Compound, Symmetry, Method, Computed fundamental gap from G0W0 without electron–hole interaction [eV]
KBa2AgO4, P4/mmm, "G0W0 from r2SCAN, before the exciton", 3.55